crystal & symmetry & system & functional & remark & result & expt. \\
\hline
KSnBr3 & R3c & - & HSE06 & - & Debye temperature from elastic constants 86.42 K & - \\
chalcopyrite-type zinc tin antimonide & - & +3.6% biaxial strain in the (001) plane, other dimensions held & mBJ & - & calculated E$_{gap}$ 0.00 eV & unstrained ZnSnSb2 (chalcopyrite, I-42d): band gap 0.4 eV (298 K) \\
MoMn$_{5}$ intermetallic & C2/m, monoclinic & - & PBEsol+DMFT & - & largest screened d-shell local moment in the paramagnetic phase 1.632 μ_B; maximum instantaneous local moment of a d shell 2.495 μ_B; QP mass enhancement 2.592 & - \\
ThCaRbCsSe4 & No. 10 & - & r²SCAN & - & effective mass of electrons 0.69 m_e & - \\
InGa$_{4}$P$_{4}$Sb & R3m, rhombohedral & - & PET-OMAD-S (machine-learned potential) & - & lowest optical phonon frequency at Γ (imaginary shown as negative) 31.86 cm-1 & - \\
GaAlAsSb & Pmm2 & -1.6% biaxial strain in the (001) plane & r²SCAN & - & average volume per atom 25.5 Å^3/atom & - \\
CsPN$_{2}$ & Fd$\bar{3}$m, cubic & - & DD-PBE0 & - & calculated direct band gap 4.533 eV & - \\
Li$_{3}$H$_{3}$I$_{2}$ClBr$_{3}$ & Cm, monoclinic & -0.5% biaxial strain in the (001) plane & r²SCAN & - & cell parameter a 7.242 angstrom; lattice parameter b 12.70 angstrom; c lattice constant 7.563 angstrom; crystallographic density D$_{x}$ 2.978 g/cm3; mean nearest-neighbor separation 1.997 angstrom; d$_{min}$(Br–first shell) 2.420 angstrom & - \\
α-Zr$_{2}$N$_{2}$S & - & -1.6% uniaxial strain along [0001] & r²SCAN & - & strain energy 2.699 meV per atom; uniaxial stress (tension positive) -3.526 GPa & - \\
yttrium cobalt silicide (YCoSi) & P4/nmm, tetragonal & - & PET-OMat-S (machine-learned potential) & - & Hill shear modulus 55.86 GPa; polycrystalline Young's modulus (Hill) 138.8 GPa; c$_{11}$ 182.7 GPa; c$_{12}$ 49.64 GPa; c$_{13}$ 67.21 GPa; c$_{33}$ 100.1 GPa & - \\
VWRhNi intermetallic & Pmmm, orthorhombic & - & r²SCAN & - & average volume per atom 13.2 Å^3/atom & - \\
BaLa3 & P4/mmm & - & PET-MAD-S 1.6 (machine-learned potential) & - & average volume per atom 40.9 Å^3/atom & - \\
BaCuPF & P4/nmm & on the lattice of BaMnPF & MACE-MPA-0 (machine-learned potential) & doubtful: it relaxed to a cell whose proportions differ from the given one's by over 8% & lowest optical phonon frequency at Γ (imaginary shown as negative) 60.98 cm-1 & - \\
NiAu$_{2}$In intermetallic & P4/mmm, tetragonal & - & vdW-DF-C09 & without LO-TO splitting & highest Γ-point phonon frequency 187 cm-1 & - \\
SrPdSb & P-6m2 & +3% uniaxial strain along [1-100], other dimensions held & HSE06 & without LO-TO splitting & highest Γ-point phonon frequency 179 cm-1 & - \\
SnSSe & Pmn2$_{1}$, orthorhombic & - & rev-vdW-DF2 & - & calculated direct band gap 0.810 eV & - \\